Calculated properties

Q: What does transition-state theory on r2SCAN+rVV10 give for the reaction OH* + BuPO3H2 → O2P(OH)Bu* + H2O (BuPO3H2 = butylphosphonic acid) on amorphous SiO2 surface bearing 4.1 OH groups per nm² (surface cell area 1.45 nm², p = 10 Pa) (remark: this method missed its lab check on sticking probabilities; one patch of a glass that a learned potential made; the slab has a lower form)?
A: The Arrhenius activation energy for reaction from the adsorbed state (250 °C) is 0.97 eV, the log10(ν / s⁻¹) of the reaction out of the adsorbed state at 250 °C is 12.1, the log k (base 10, k in s⁻¹) for the surface reaction from the adsorbed state at 250 °C is 2.7, the log10 of the rate constant of the reverse reaction in s⁻¹ at 250 °C is 4.6 and the log10 of the reactive sticking coefficient at 250 °C is -3.1.

Task: estimate the transition-state theory on optB88-vdW//r2SCAN+rVV10 result for the reaction MoCl5 → MoCl4* + Cl* at a full inhibitor layer of trimethoxy(propyl)silane (bound by Si(nPr)(OMe)3 → SiC5H13O2* + CH2O* + ½ H2; 2.0 per nm²) on clean W(110) (surface cell area 1.48 nm², p = 10 Pa) (remark: not checked against measurements; an unconfirmed saddle; the reference layer relaxed to a lower form; with estimated vibrations).
Answer: Arrhenius activation energy for reaction from the adsorbed state (400 °C) 0.90 eV, log k (base 10, k in s⁻¹) for the surface reaction from the adsorbed state at 400 °C 6.4, log10 of the rate constant of the reverse reaction in s⁻¹ at 400 °C 10.7 and log10 of the forward rate per site in s⁻¹ at 400 °C, ignoring the reverse reaction 4.1

Task: estimate the transition-state theory on r2SCAN+rVV10 result for the reaction [C4H10O3P]* + Ru(tmm)(CO)3 → [C4H10O3P]Ru(tmm)(CO)2* + CO (Ru(tmm)(CO)3 = tricarbonyl(trimethylenemethane)ruthenium) at a full inhibitor layer of butylphosphonic acid (bound by BuPO3H2 + OH* → PC4H10O3* + H2O; 5.4 per nm²) on amorphous Al2O3 with 7.2 OH per nm² (1.11 nm² cell, gas at 10 Pa) (remark: not checked against measurements; from a constrained structure, not a true saddle; one patch of a glass that a learned potential made; the reference layer relaxed to a lower form; the slab has a lower form; with estimated vibrations).
Answer: Arrhenius activation energy for reaction from the adsorbed state (250 °C) 3.74 eV, log10(ν / s⁻¹) of the reaction out of the adsorbed state at 250 °C 12.0, log k (base 10, k in s⁻¹) for the surface reaction from the adsorbed state at 250 °C -24.0 and log10 of the reactive sticking coefficient at 250 °C -37.2

Q: What does transition-state theory on rev-vdW-DF2//r2SCAN+rVV10 give for the reaction N-H* + Mo(NtBu)2(NMe2)2 → N-Mo(NtBu)2(NMe2)* + HNMe2 (Mo(NtBu)2(NMe2)2 = bis(tert-butylimido)bis(dimethylamido)molybdenum) at a full inhibitor layer of acetylacetone (enol) (bound by Hacac + NH2* → C5H7O2* + NH3; 3.4 per nm²), less one molecule per cell, on amorphous Si3N4 with 4.3×10¹⁴ cm⁻² NH2 and 4.3×10¹⁴ cm⁻² NH (surface cell area 1.16 nm², p = 10 Pa) (remark: not checked against measurements; crowded by its periodic images; from a constrained structure, not a true saddle; its edge-sharing tetrahedra may be unusually reactive; one patch of a glass that a learned potential made; the slab has a lower form; with estimated vibrations)?
A: The Arrhenius activation energy for reaction from the adsorbed state (250 °C) is 3.37 eV and the log k (base 10, k in s⁻¹) for the surface reaction from the adsorbed state at 250 °C is -21.8.

Task: estimate the transition-state theory on r2SCAN+rVV10 result for the reaction HfCp2Cl2 → Hf(C5H5)2Cl* + Cl* (HfCp2Cl2 = dichlorobis(cyclopentadienyl)hafnium) at a full inhibitor layer of (dimethylamino)trimethylsilane (bound by SiMe3(NMe2) → SiC5H14N* + ½ H2; 1.9 per nm²), less one molecule per cell, on clean Ru(0001) (surface cell area 1.57 nm², p = 10 Pa) (remark: not checked against measurements; from a constrained structure, not a true saddle; with estimated vibrations).
Answer: Arrhenius activation energy for reaction from the adsorbed state (250 °C) 0.59 eV, log10(ν / s⁻¹) of the reaction out of the adsorbed state at 250 °C 13.1, log k (base 10, k in s⁻¹) for the surface reaction from the adsorbed state at 250 °C 7.5, log10 of the rate constant of the reverse reaction in s⁻¹ at 250 °C 6.2 and log10 of the forward rate per site in s⁻¹ at 250 °C, ignoring the reverse reaction 4.1

Q: What does transition-state theory on rev-vdW-DF2//r2SCAN+rVV10 give for the reaction O-H* + Hf(MeCp)2Me(OMe) → O-Hf(MeCp)2Me* + MeOH (Hf(MeCp)2Me(OMe) = methoxo(methyl)bis(methylcyclopentadienyl)hafnium) at a full inhibitor layer of (dimethylamino)trimethylsilane (bound by SiMe3(NMe2) + H* → SiC3H9* + C2H7N; 2.5 per nm²) on amorphous HfO2 surface bearing 6.7 OH groups per nm² (surface cell area 1.19 nm², p = 10 Pa) (remark: not checked against measurements; a surface atom is drawn up, over an unknown barrier; an unconfirmed saddle; one patch of a glass that a learned potential made; with estimated vibrations)?
A: The Arrhenius activation energy for reaction from the adsorbed state (250 °C) is 2.29 eV, the log k (base 10, k in s⁻¹) for the surface reaction from the adsorbed state at 250 °C is -11.2, the log10 of the rate constant of the reverse reaction in s⁻¹ at 250 °C is 10.2 and the log10 of the reactive sticking coefficient at 250 °C is -24.6.

Task: estimate the transition-state theory on rev-vdW-DF2//r2SCAN+rVV10 result for the reaction Hf(NMe2)4 → C8H23HfN4* + H* (by C-H scission; Hf(NMe2)4 = tetrakis(dimethylamido)hafnium) at a full inhibitor layer of methanesulfonic acid (bound by MeSO3H → CH3SO3* + ½ H2; 5.4 per nm²), less one molecule per cell, on clean Cu(111) (surface cell area 1.48 nm², p = 10 Pa) (remark: not checked against measurements; an unconfirmed saddle; the inhibitors move aside, over an unknown barrier; the reference layer relaxed to a lower form; with estimated vibrations).
Answer: Arrhenius activation energy for reaction from the adsorbed state (250 °C) 0.43 eV, log k (base 10, k in s⁻¹) for the surface reaction from the adsorbed state at 250 °C 9.0, log10 of the rate constant of the reverse reaction in s⁻¹ at 250 °C 4.0 and log10 of the reactive sticking coefficient at 250 °C -3.9

Q: What does transition-state theory on rev-vdW-DF2//r2SCAN+rVV10 give for the reaction [C5H7O2]* + WCl5 → Cl* + [C5H7O2]WCl4* at a full inhibitor layer of acetylacetone (enol) (bound by Hacac → C5H7O2* + ½ H2; 3.4 per nm²) on TiN(100) (clean surface) (surface cell area 1.78 nm², p = 10 Pa) (remark: not checked against measurements; each molecule is taken to wait as the bound ion; the adsorbed precursor is ionized, so this holds only at about one per cell; with estimated vibrations)?
A: The Arrhenius activation energy for reaction from the adsorbed state (400 °C) is 2.24 eV, the log k (base 10, k in s⁻¹) for the surface reaction from the adsorbed state at 400 °C is -6.2 and the log10 of the forward rate per site in s⁻¹ at 400 °C, ignoring the reverse reaction is -9.7.